First-principles data

compound & symmetry & system & functional & remark & result & experimental value \\
\hline
WTe$_{2}$ & - & 2D sheet & HSE06 hybrid DFT & - & IP 5.01 eV & - \\
monoclinic Sb$_{4}$SeTe$_{5}$ & Cm, #8 & at 2 GPa & HSEsol & - & calculated E$_{gap}$ 0.23 eV & - \\
monoclinic Ti$_{3}$NbO$_{8}$ & P2/m, #10 & - & DFT (PBE) & - & length of lattice vector a 4.707 angstrom; b-axis lattice constant 2.978 angstrom; lattice parameter c 9.416 angstrom; ρ 4.586 g/cm³; nearest-neighbor distance averaged over all atoms 1.982 angstrom; lattice parameter β (conventional cell) 90.58 ° & - \\
high quartz (SiO$_{2}$) & - & - & r2SCAN meta-GGA & doubtful: it includes the strain energy of another functional's geometry & formation energy per atom -3.05 eV per atom & SiO2 (α): formation enthalpy = -910.7 kJ/mol (single crystal, 298.15 K, calorimetry) \\
tetragonal CoAl$_{3}$ & P4$_{2}$/mnm, #136 & - & DFT (PBEsol) & - & electronic density of states near the Fermi level (within about 0.4 eV) 0.315 states/eV per atom & - \\
Al2CS & R3m & - & DFT (PBE) & - & calculated E$_{gap}$ 0.91 eV & - \\
B5P3As2 & R3m & +1% biaxial strain in the (0001) plane & MACE-MPA-0 (machine-learned potential) & - & cell volume per atom 12.8 Å3/atom & - \\
tetragonal Cu$_{2}$ZrPd & P4/mmm, #123 & - & EAM (force field) & - & cell volume per atom 14.9 Å3/atom & - \\
rhombohedral W$_{3}$Ta$_{4}$ & R-3m, #166 & - & r2SCAN meta-GGA & - & cell volume per atom 17.6 Å3/atom & - \\
trigonal In$_{2}$AlAsSb$_{2}$ & P3m1, #156 & (0001) biaxial strain, ε$_{∥}$ = +1.6%, ε$_{⊥}$ = 0 & r²SCAN+SOC & - & calculated E$_{gap}$ 0.00 eV & - \\
tetragonal TiCuAl & I4mm, #107 & cell parameters taken from NiCuAl & PET-OMat-S (machine-learned potential) & - & bulk modulus B$_{0}$ 259 GPa & - \\
rhombohedral Hf$_{3}$PtS$_{8}$ & R-3m, #166 & - & DFT (PBE) & - & bulk modulus B$_{0}$ 41 GPa & - \\
cubic HfAuAl & F-43m, #216 & - & HSE06 hybrid DFT & - & calculated E$_{gap}$ 0.98 eV & - \\
orthorhombic CoNiGeSi & Pmmm, #47 & at 9 GPa & DFT (PBEsol) & - & cell volume per atom 11.0 Å3/atom & - \\
In2TeP & Ama2 & - & WC & - & cell volume per atom 26.4 Å3/atom & - \\
rhombohedral NaYF$_{4}$ & R-3m, #166 & under uniaxial strain of +0.5% in the [0001] direction & PET-MAD-S 1.6 (machine-learned potential) & - & lowest optical phonon frequency at Γ (imaginary shown as negative) 112.5 cm-1 & - \\